Calculated properties

compound	symmetry	functional	result
rhombohedral K2TlScBr6	R3, rhombohedral	r²SCAN+rVV10	in-plane electron effective mass m*ab 3.1 m₀; electron effective mass along c 2.9 m₀
rhombohedral Ba3BiO6	R-3, rhombohedral	DFT-r2SCAN	PDOS(EF) of barium 5d orbitals per eV per atom of Ba 0.057; PDOS(EF) of bismuth 6s orbitals per eV per atom of Bi 0.002; PDOS(EF) of bismuth 6p orbitals per eV per atom of Bi 0.005; PDOS(EF) of oxygen 2p orbitals per eV per atom of O 0.99